Calculated properties

bare Ru(0001), reaction RuO4 → RuO3* + O* at a full inhibitor layer of hexafluoroacetylacetone (enol) (bound by Hhfac → C5HO2F6* + ½ H2; 2.5 per nm²), less one molecule per cell,, 1.57 nm² cell, gas at 10 Pa by transition-state theory on rev-vdW-DF2//r²SCAN+rVV10 (remark: not checked against measurements; from a constrained structure, not a true saddle; the inhibitors move aside, over an unknown barrier; with estimated vibrations) → k_B T² d ln k/dT for the reaction from the adsorbed state at 250 °C 0.47 eV, log10 of the rate constant from the adsorbed state in s⁻¹ at 250 °C 8.7, base-10 logarithm of the reverse rate coefficient in s⁻¹ at 250 °C 4.6, lg of the reactive collision probability at the surface at 250 °C 0.0